First-principles data

Task: estimate the r²SCAN+rVV10 shifted to the HSE06 gap result for the thallium gadolinium zinc sulfide TlGdZnS$_{3}$ (Cmcm).
Answer: refractive index at long wavelengths 2.48, electronic permittivity 6.16, refractive index at 589 nm 2.63, birefringence at long wavelengths 0.057, birefringence at 589 nm 0.063 and Abbe number 13

Q: What does r²SCAN+rVV10 shifted to the HSE06 gap give for F1 I2 La2 N1 (Ibam)?
A: The refractive index at long wavelengths is 2.19, the electronic permittivity is 4.79, the refractive index at 589 nm is 2.27, the birefringence at long wavelengths is 0.090, the birefringence at 589 nm is 0.100 and the Abbe number is 20.